DFT results

formula  system  functional  remark  result
Nb_Si defect in the topmost plane of the Si-terminated (011) surface of IrSi  c > a > b cell setting  BEEF-vdW on rescaled rev-vdW-DF2 geometries  the same calculation in rev-vdW-DF2 missed its lab check on pure metals  substitution energy (Nb taken from solid Nb, Si returned to solid Si) 1.33 eV
Nb_Ru in Ru(10-11) (site depth 2.3 Å)  -  BEEF-vdW on rescaled rev-vdW-DF2 geometries  the same calculation in rev-vdW-DF2 missed its lab check on pure metals  substitution energy (Nb taken from solid Nb, Ru returned to solid Ru) -0.91 eV; segregation energy (from the like site 4.4 Å deep, negative if this site is favored) -0.28 eV
Ir in place of one Rh atom 2.2 Å below the stepped Rh(211) surface  -  RPBE on rescaled rev-vdW-DF2 geometries  the same calculation in rev-vdW-DF2 missed its lab check on pure metals  substitution energy (Ir taken from solid Ir, Rh returned to solid Rh) -0.07 eV; segregation energy (from the like site 4.5 Å deep, negative if this site is favored) 0.00 eV
one Zr-for-Si substitution 4.4 Å deep in tetragonal WSi$_{2}$(112) with Si termination  -  rev-vdW-DF2  this method missed its lab check on pure metals  substitution energy (Zr taken from solid Zr, Si returned to solid Si) 1.31 eV
one molybdenum atom incorporated on the silicon sublattice of TiSi at 3.4 Å below the Si/Ti-terminated (210) face  a > c > b  BEEF-vdW on rescaled rev-vdW-DF2 geometries  the same calculation in rev-vdW-DF2 missed its lab check on pure metals  substitution energy (Mo taken from solid Mo, Si returned to solid Si) 2.76 eV; segregation energy (from the like site 5.0 Å deep, negative if this site is favored) -0.06 eV
one Mg solute atom at a substitutional site 5.2 Å under the FM Ni(100) surface  -  BEEF-vdW on rescaled rev-vdW-DF2 geometries  the same calculation in rev-vdW-DF2 missed its lab check on pure metals  substitution energy (Mg taken from solid Mg, Ni returned to ferromagnetic solid Ni) -0.21 eV
substitutional Ge on the Ta site in amorphous Ta$_{50}$N$_{32}$O$_{18}$  site average  DFT (r2SCAN)  not checked against measurements; a learned potential made the glass  substitution energy (against bulk Ge and bulk Ta) 1.78 eV
Sb substituted for one Si atom 0.6 Å below the Si-terminated hexagonal MoSi$_{2}$(10-11) surface  -  RPBE on rescaled rev-vdW-DF2 geometries  the same calculation in rev-vdW-DF2 missed its lab check on pure metals  substitution energy (Sb taken from gaseous SbH3 minus 3/2 H2, Si returned to solid Si) -1.35 eV; segregation energy (from the like site 4.5 Å deep, negative if this site is favored) -2.53 eV
Zr in place of one Si atom 5.1 Å below the Si/Ti-terminated Ti5Si3(0001) surface  -  rev-vdW-DF2  this method missed its lab check on pure metals  substitution energy (Zr taken from solid Zr, Si returned to solid Si) 3.82 eV
substitutional Re on the Ta site in amorphous Ru$_{37}$Ta$_{37}$N$_{26}$  site average  PBEsol on r²SCAN geometries  not checked against measurements; a learned potential made the glass; only 2 sites gave a value  substitution energy (against bulk Re and bulk Ta) 1.90 eV
substitutional Be on the Zr site in amorphous Ni$_{50}$Zr$_{50}$  site average  PBEsol on r²SCAN geometries  not checked against measurements; a learned potential made the glass; only 2 sites gave a value  substitution energy (against bulk Be and bulk Zr) 0.55 eV
Nb in place of one Si atom in the top plane of the Si-terminated C49-TiSi2(021) surface  axes a < c < b  rev-vdW-DF2  this method missed its lab check on pure metals; the real surface would probably be partly covered by its own adatoms; metastable, as the impurity lies lower away from the site  substitution energy (Nb taken from solid Nb, Si returned to solid Si) 1.48 eV; segregation energy (from the like site 5.4 Å deep, negative if this site is favored) 0.21 eV
La on Ta's site in amorphous Ru37Ta37N26  mean over sites  RPBE on r²SCAN geometries  not checked against measurements; a learned potential made the glass; only 2 sites gave a value  substitution energy (against bulk La and bulk Ta) 0.93 eV
Sc_Ti in Ti(0001) (site depth 2.2 Å)  -  BEEF-vdW on rescaled rev-vdW-DF2 geometries  the same calculation in rev-vdW-DF2 missed its lab check on pure metals; magnetic, but relaxed without spin  substitution energy (Sc taken from solid Sc, Ti returned to solid Ti) 0.33 eV; segregation energy (from the like site 4.5 Å deep, negative if this site is favored) 0.13 eV
substitutional Pt on the W site in amorphous W$_{39}$Si$_{23}$N$_{38}$  site average  DFT (r2SCAN)  not checked against measurements; a learned potential made the glass  substitution energy (against bulk Pt and bulk W) -0.23 eV
Ni/Si-terminated NiSi(111) with one Si atom in the outermost plane replaced by Rh  indexed with b < a < c, Rh off-site after relaxation  rev-vdW-DF2  this method missed its lab check on pure metals; a host atom moved far off its site  substitution energy (Rh taken from solid Rh, Si returned to solid Si) 0.81 eV; segregation energy (from the like site 4.9 Å deep, negative if this site is favored) -0.89 eV
Al-terminated γ-TiAl(110) with one Al atom replaced by Rh at a depth of 5.5 Å  indexing convention: 4 atoms per unit cell  RPBE on rescaled rev-vdW-DF2 geometries  the same calculation in rev-vdW-DF2 missed its lab check on pure metals  substitution energy (Rh taken from solid Rh, Al returned to solid Al) -0.60 eV
Sc in place of one W atom 2.2 Å below the W(110) surface  -  BEEF-vdW on rescaled rev-vdW-DF2 geometries  the same calculation in rev-vdW-DF2 missed its lab check on pure metals  substitution energy (Sc taken from solid Sc, W returned to solid W) 0.15 eV; segregation energy (from the like site 4.4 Å deep, negative if this site is favored) 0.06 eV
one H atom filling a single Mo vacancy 0.6 Å beneath the Si-terminated (110) facet of Mo$_{3}$Si  vacancy formation included, H at the side of the vacancy  r²SCAN+rVV10 on rescaled rev-vdW-DF2 geometries  the same calculation in rev-vdW-DF2 missed its lab check on pure metals  substitution energy (H taken from gaseous ½ H2, Mo returned to solid Mo) 1.71 eV; segregation energy (from the like site 4.1 Å deep, negative if this site is favored) -0.53 eV
Ti on Pd's site in amorphous Pd80Si20  mean over sites  RPBE on r²SCAN geometries  not checked against measurements; a learned potential made the glass  substitution energy (against bulk Ti and bulk Pd) -0.84 eV
Zn substituted for one Ta atom 3.3 Å beneath the N-terminated (10-11) surface of ε-TaN  -  r²SCAN+rVV10 on rescaled rev-vdW-DF2 geometries  the same calculation in rev-vdW-DF2 missed its lab check on pure metals  substitution energy (Zn taken from solid Zn, Ta returned to solid Ta) 3.59 eV
substitutional Mg on the W site in amorphous W$_{36}$Si$_{14}$N$_{50}$  site average  RPBE on r²SCAN geometries  not checked against measurements; a learned potential made the glass; the glass settled further at some sites  substitution energy (against bulk Mg and bulk W) -0.96 eV
substitutional Y on the Zr site in amorphous Zr$_{41}$Si$_{11}$N$_{48}$  site average  RPBE on r²SCAN geometries  not checked against measurements; a learned potential made the glass  substitution energy (against bulk Y and bulk Zr) 0.24 eV
one Pd atom filling a single Ni vacancy 4.3 Å beneath the Al-terminated (100) facet of NiAl  -  rev-vdW-DF2  this method missed its lab check on pure metals; the clean slab may be magnetic  substitution energy (Pd taken from solid Pd, Ni returned to ferromagnetic solid Ni) -0.21 eV
Rh substituting for one Al atom at a depth of 1.1 Å in Al-terminated Al$_{3}$Ti(110)  -  RPBE on rescaled rev-vdW-DF2 geometries  the same calculation in rev-vdW-DF2 missed its lab check on pure metals  substitution energy (Rh taken from solid Rh, Al returned to solid Al) -0.40 eV; segregation energy (from the like site 4.0 Å deep, negative if this site is favored) -0.71 eV
substitutional Ta on the Ti site in amorphous Ru$_{50}$Ti$_{50}$  site average  DFT (r2SCAN)  not checked against measurements; a learned potential made the glass; only 1 site gave a value  substitution energy (against bulk Ta and bulk Ti) 0.45 eV
Ru substituting for one Ti atom 4.2 Å below the (100) surface of TiN  -  RPBE on rescaled rev-vdW-DF2 geometries  the same calculation in rev-vdW-DF2 missed its lab check on pure metals  substitution energy (Ru taken from solid Ru, Ti returned to solid Ti) 5.09 eV
Mg substituting for one Si atom at a depth of 5.3 Å in Si-terminated ZrSi$_{2}$(021)  c < a < b setting  BEEF-vdW on rescaled rev-vdW-DF2 geometries  the same calculation in rev-vdW-DF2 missed its lab check on pure metals  substitution energy (Mg taken from solid Mg, Si returned to solid Si) 1.21 eV
Zr substituting for one Si atom at a depth of 1.9 Å in Co/Si-terminated CoSi$_{2}$(110)  -  rev-vdW-DF2  this method missed its lab check on pure metals  substitution energy (Zr taken from solid Zr, Si returned to solid Si) 0.26 eV; segregation energy (from the like site 3.8 Å deep, negative if this site is favored) -0.14 eV
Ag_Mo in Mo(100) (site depth 1.4 Å)  -  BEEF-vdW on rescaled rev-vdW-DF2 geometries  the same calculation in rev-vdW-DF2 missed its lab check on pure metals; run without spin, though it may be magnetic  substitution energy (Ag taken from solid Ag, Mo returned to solid Mo) 1.53 eV; segregation energy (from the like site 4.6 Å deep, negative if this site is favored) -0.64 eV
Si-terminated MnP-type RhSi(011) with one Si atom replaced by Rh at a depth of 2.6 Å  c > a > b cell setting  rev-vdW-DF2  this method missed its lab check on pure metals  substitution energy (Rh taken from solid Rh, Si returned to solid Si) 3.17 eV; segregation energy (from the like site 4.2 Å deep, negative if this site is favored) -0.18 eV
substitutional Pt on the W site in amorphous Ni$_{55}$W$_{45}$  site average  PBEsol on r²SCAN geometries  not checked against measurements; a learned potential made the glass; only 1 site gave a value  substitution energy (against bulk Pt and bulk W) -0.32 eV